Calculated properties

crystal & symmetry & case & functional & remark & result & measured \\
\hline
Zr3N2 & R-3c & - & GGA-PBEsol & - & N(E) within ~0.2 eV of EF 0.408 states/eV per atom & - \\
orthorhombic Fe2PtPd(110) surface & #47 & 8.7 Å film & GGA-PBE & - & vacuum work function 4.63 eV & - \\
3R-gallium selenide & - & two-dimensional structure, 2 layers & revPBE+D3(BJ) & - & CBM depth below vacuum 3.78 eV & GaSe (phase not stated): electron affinity 3.35 eV \\
Ge3Si3N8 & R3 & neutral Ge vacancy, 28-atom cell, from the pure elements & GGA-PBE & doubtful: it includes the strain energy of another functional's geometry & E_form 7.76 eV & - \\
HfSiS & P4/nmm & (100) surface, 3.5 Å film & GGA-PBEsol & - & mean nearest-neighbor separation 2.421 Å; distance between the top and bottom atomic planes of the slab 3.052 Å; minimum interatomic distance 2.305 Å & - \\
monoclinic arsenic triselenide & #12 & - & PBE+D3(BJ) & - & heat of formation -0.13 eV/atom & As2Se3 (phase not stated): formation enthalpy -24.5 kcal/mol (298 K) \\
rhombohedral Al2AsSb(11-20) surface & #160 & 8.4 Å film & GGA-PBE & doubtful: it includes the strain energy of another functional's geometry & surface energy 0.55 J m-2 & - \\
B3 aluminum arsenide(110) surface & - & 6.0 Å film & GGA-PBEsol & - & surface energy 0.86 J m-2 & - \\